Simulation summary

Crystal; Case; Functional; E_sol(Ta) [eV]; Enthalpy of dissolution per Ta atom at saturation [eV]; Ta solute misfit volume ΔV [Å^3]; E_bind(Ta–vac) [eV]
CsCl-type TiRu; dilute Ta impurity; r²SCAN; -1.05; -0.10; 2.9; 0.24